Simulation summary

Al4 Au3 Pd1 in Cc was studied in PET-OMat-S (machine-learned potential), where its Hill shear modulus equals 39.80 GPa, its Hill Young's modulus E_H equals 106.4 GPa, its maximum zone-centre vibrational frequency of the computational cell equals 333.9 cm^-1, its ν_VRH equals 0.337, its polycrystalline longitudinal elastic wave velocity v_l equals 4.066 km/s and its polycrystalline shear wave velocity equals 2.015 km/s.
Within DFT-PBEsol, LaCrF6 in Fm-3m is found to have a ΔE_f of -3.3 eV atom⁻¹.
A nickel-on-rhodium substitution in LuRh2 Laves phase (1 in 16) was studied in DFT-PBEsol, where its energy of substitution equals 0.2 eV.
Bi3 Cu4 In4 Sb1 in P-43m was studied in PET-OMat-S (machine-learned potential), where its average volume per atom equals 24 A^3/atom.
A rhenium-on-indium substitution in InSb (indium antimonide) in P3m1 (1 in 18) was studied in hybrid DFT (HSE06) (remark: doubtful), where its theoretical largest gap near E_F equals 0.413 eV, its net spin magnetization integrated over the cell equals 2 μB and its maximum atom-resolved spin moment equals 1.567 μB. As measured, undoped InSb (sphalerite, F-43m) has a band gap of 0.18 eV (at Γ).
Within DFT-PBEsol, a (101) slab of Ir1 Nb5 Rh4 in P4/mmm (8.4 Å film) (remark: doubtful) is found to have an electronic DOS in a window of about ±0.2 eV centered on the Fermi energy of 0.977 states/eV per atom.
An isolated sheet of Hf2 Se10 Zr3 in C2/m (1 layer) was studied in rVV10, where its cleaving energy equals 0.4 J/m2.
Within hybrid DFT (HSE06), a (001) slab of Ca2 O3 Zn1 in Immm (14.5 Å film) is found to have a theoretical energy gap of 2.5 eV.
Within r²SCAN+rVV10, a chlorine-on-oxygen substitution in Ca1 La2 O4 in Fd-3m (1 in 16) is found to have a theoretical largest gap near E_F of 3.480 eV and a theoretical energy separation between the highest filled and lowest empty states of 0.482 eV.
Within PET-OMAD-S (machine-learned potential), a lanthanum-on-barium substitution in As2 Ba1 Ca1 Cd1 in Cmc21 (1 in 6) is found to have an energy of substitution of 0.0 eV.
A (101) slab of Rh3 Si1 in I4/mcm (6.5 Å film) was studied in r²SCAN+SOC, where its electronic DOS in a window of about ±0.2 eV centered on the Fermi energy equals 0.968 states/eV per atom.
A lutetium-on-hafnium substitution in cubic hafnium(IV) nitride (1 in 24) was studied in SOGGA11, where its energy of substitution equals 2.2 eV.
A (100) slab of Ag4 Sc1 Y1 in Cmmm (7.6 Å film) was studied in DFT-PBEsol, where its surface energy equals 1.1 J/m2.
Within vdW-DF-C09, Ga substituting for Al in AuAl in Cmcm (1 in 12) (remark: doubtful: it includes the strain energy of another functional's geometry) is found to have an energy of substitution of 0.4 eV.
Pt3Al in P4/mbm was studied in OFR2, where its electronic DOS in a window of about ±0.4 eV centered on the Fermi energy equals 0.545 states/eV per atom.
Within DFT (r2SCAN), Br2 Cl2 Cs1 F2 K1 Si1 in F222 is found to have an electron effective mass m* of 0.59 m_0.